DFT results

Compound  Case  Method  Remark  log10 of the forward rate constant in s⁻¹ at 200 °C  log10 of the forward rate constant in s⁻¹ at 300 °C  log10 of the forward rate constant in s⁻¹ at 400 °C
reaction Rh(EtCp)(cod)* → Rh(cyclo[C(CHCH3)CHCHCHCH])(cod)* + H* on Rh(111) precovered with 5.7 CO per nm²  1.57 nm² cell, cod: 1,5-cyclooctadiene  harmonic transition-state theory on rev-vdW-DF2  this method missed its lab check on clean surfaces' barriers; may be too fast, as any rise to the separated fragments isn't counted  10.2  10.7  11.0